| compound | space group | case | theory | remark | result |
|---|---|---|---|---|---|
| GaAl₄Se₇ | Pmn2₁ | - | PBEsol+D3(BJ) | doubtful: the average over energy may be far from the value at the Fermi level itself, and can even change the other way | near-Fermi-level density of states (DOS, window half-width ≈ 0.4 eV) 0.229 states/eV per atom |
| MgZn4S4Te | R3m | - | r²SCAN | - | E_f -0.99 eV atom⁻¹ |
| ordered BaS₀.₂₅Se₀.₇₅(11-20) slab | R-3m | 6.9 Å thin film | PET-MAD-S 1.6 (machine-learned potential) | - | surface energy per unit area 0.77 J m⁻² |
| RuRh₂Ga₃ | P-3m1 | neutral Vac_{Ru}, periodic cell with 36 atoms | SOGGA11 | - | near-Fermi-level density of states (DOS, window half-width ≈ 0.4 eV) 0.283 states/eV per atom |
| Al₃AsSb₂(10-10) slab | P6₃mc | 11.0 Å thin film | HSEsol | - | ionization energy 5.23 eV |
| CaMg₅Ag₂(100) slab | Immm | 5.4 Å thin film | HSE06 | doubtful | near-Fermi-level density of states (DOS, window half-width ≈ 0.2 eV) 0.385 states/eV per atom |
| Nb₅B₂P | Fmmm | C_{P}, substituted fraction x = 1/4 | r2SCAN+D3(BJ)-ATM+SOC | doubtful: the average over energy may be far from the value at the Fermi level itself, and can even change the other way | near-Fermi-level density of states (DOS, window half-width ≈ 0.4 eV) 0.262 states/eV per atom |
| BaCuBiAs(100) slab | P4/nmm | 10.9 Å thin film | HSE06 | doubtful: it includes the strain energy of another functional's geometry | surface energy per unit area 0.57 J m⁻² |
| AuBiAs | P2₁3 | neutral Au_{Bi}, 24-atom cell, μi = μi(pure element) | PBEsol+D3(BJ) | doubtful: it includes the strain energy of another functional's geometry | ΔEf 1.51 eV |
| beta-PbO2 | P42/mnm | Mg substituting for Pb, 1 in 8 | PBEsol | - | energy of substitution -0.18 eV |
| CsCoC₄O₄ | I-4 | neutral Vac_{Co}, periodic cell with 40 atoms | MS1 | - | computed widest DOS gap near the Fermi level EF 2.811 eV; computed energy gap between occupied and unoccupied states 0.713 eV |
| RaO | Fm-3m | Cs_{Ra}, substituted fraction x = 1/16 | MS-B86bl | doubtful: it includes the strain energy of another functional's geometry | energy of substitution 3.15 eV |
| arsenopyrite-type IrN₂(010) slab | - | 7.3 Å thin film | LDA | - | electron work function 5.42 eV |
| Co3AuN | Pm-3m | Mn substituting for Au, 1 in 8 | PBEsol | - | near-Fermi-level density of states (DOS, window half-width ≈ 0.4 eV) 1.051 states/eV per atom; spin polarisation in the vicinity of the Fermi level -59.75 %; total magnetization of the cell 36.37 μB; largest local magnetic moment (spin contribution) 3.520 μB |
| W₅MoN₆ | P3m1 | - | r2SCAN+SOC | - | near-Fermi-level density of states (DOS, window half-width ≈ 0.4 eV) 0.635 states/eV per atom |
| CuGaGe(110) slab | F-43m | 6.1 Å thin film | r2SCAN+SOC | - | near-Fermi-level density of states (DOS, window half-width ≈ 0.2 eV) 0.496 states/eV per atom |
| BaCuN | P-1 | neutral N vacancy (site 2 of 2), 36-atom cell | HSE06 | - | computed widest DOS gap near the Fermi level EF 0.584 eV; computed energy gap between occupied and unoccupied states 0.000 eV |
| Sc2Pd4ZnIn | R-3m | - | PET-OMAD-S (machine-learned potential) | - | frequency of the lowest Γ-point optical mode (negative values denote imaginary frequencies) 61.16 cm⁻¹ |
| Pb₃ZnSTe₃ | Amm2 | - | PET-OMat-S (machine-learned potential) | - | G_VRH 14.20 GPa; Young's modulus E in the Hill approximation 36.68 GPa; Poisson's ratio from the Hill-averaged bulk and shear moduli 0.291; isotropic aggregate VP 2.648 km s⁻¹; transverse sound velocity vt of the polycrystalline aggregate 1.437 km s⁻¹; θD^el 148.5 K |
| ordered Hf₀.₂Ti₀.₈C | R-3m | - | HSE06 | - | near-Fermi-level density of states (DOS, window half-width ≈ 0.4 eV) 0.103 states/eV per atom |
| SrBeAsH(11-20) slab | P3m1 | 5.9 Å thin film | HSE06 | - | geometric slab thickness excluding atomic radii 5.666 Å; closest atom–atom distance 1.418 Å |
| K₂UO₄(001) slab | I4/mmm | 19.8 Å thin film | HSEsol | - | conduction band minimum below the vacuum level 0.92 eV |
| Cs₂K₂TeSe | Imma | - | r²SCAN | - | directionally averaged hole effective mass (harmonic mean) 1.736 mₑ; G_VRH 5.28 GPa; Young's modulus E in the Hill approximation 14.09 GPa; ΔH_mix relative to CsKSe (P4/nmm) and CsKTe (P4/nmm) 8.862 meV atom⁻¹; Poisson's ratio from the Hill-averaged bulk and shear moduli 0.335; isotropic aggregate VP 2.480 km s⁻¹ |
| Ca₂CdI₆ | P-31m | freestanding sheet, 4L | HSE06+D3 | doubtful: the cell may not be fully relaxed | ionization energy 7.21 eV |